Computed values

When KVO3·H2O [P212121] is calculated with r2SCAN meta-GGA, the shear modulus is 16 GPa and the Young's modulus is 41 GPa.

We ran r2SCAN meta-GGA on Cs2 Ge3 Pt4 Si1 [P-4m2] and found that its net magnetic moment is 0.0 μB per atom.